Calculated properties

## Sr2AgMg (space group Amm2, #38)
r²SCAN results
volume: 35.6 Å³/atom

## ordered Al0.5In0.5Sc (space group P4/mmm, #123)
BEEF-vdW results
remark: doubtful: differences from other cells or methods may come from unequal k-meshes, smearings or other settings
lowest optical phonon at the zone centre (negative if imaginary): 130.2 cm⁻¹

## Ta3W2Ru (space group P3m1)
PBEsol results
density of states within about 0.2 eV of the Fermi level: 0.505 states/eV per atom
shear modulus (Hill average): 116.9 GPa
Young's modulus (Hill average): 306.1 GPa
elastic constant C11: 412.1 GPa
elastic constant C12: 188.4 GPa
elastic constant C13: 193.6 GPa

## ordered In0.5Al0.5BN2 (space group Pmm2, #25)
AM05 results
volume: 9.0 Å³/atom

## Ga2NSb (space group Pmc21, #26), at a pressure of 2 GPa
SOGGA results
density of states within about 0.2 eV of the Fermi level: 0.231 states/eV per atom

## InBPSb (space group R3m, #160)
SevenNet-0 (machine-learned potential) results
remark: doubtful: it relaxed to a cell whose proportions differ from the given one's by over 8%
elastic constant C44: 4.69 GPa
Poisson's ratio (Hill average): 0.405
longitudinal speed of sound in a polycrystal: 3.161 km/s
transverse speed of sound in a polycrystal: 1.262 km/s
elastic Debye temperature: 152.9 K

## CsN3 (space group R-3m)
PBEsol results
lowest optical phonon at the zone centre (negative if imaginary): 98.46 cm⁻¹
mean electronic relative permittivity: 2.332
long-wavelength refractive index (mean over directions): 1.527
birefringence (extraordinary less ordinary index): 0.354

## AlC2 (space group P6/mmm, #191), constrained to the AlB2 lattice
PBEsol results
remark: without LO-TO splitting
top optical phonon: 360 cm-1

## MgAg2Cu (space group I4/mmm)
EAM (force field) results
bulk modulus: 99 GPa

## Y2Ag4Ga3Si (space group Amm2)
PBEsol results
volume: 18.7 Å³/atom

## Ta2W3Mn (space group R-3m, #166), constrained to the Ta2V3Mn lattice
HSE06 results
remark: without LO-TO splitting
top optical phonon: 395 cm-1

## Ti6PtAg (space group Pm-3)
HSE06 results
remark: doubtful: the average over energy may be far from the value at the Fermi level itself, and can even change the other way
density of states within about 0.2 eV of the Fermi level: 0.712 states/eV per atom